Simulation summary

Task: estimate the DFT (r2SCAN) result for Hf2ZnGeSi2Se in P4/nmm.
Answer: crystal density 8.74 g/cm³, energy relative to the most stable decomposition products 63 meV atom⁻¹, E_coh per atom 4.95 eV per atom and density of states at the Fermi energy 0.16 per eV per atom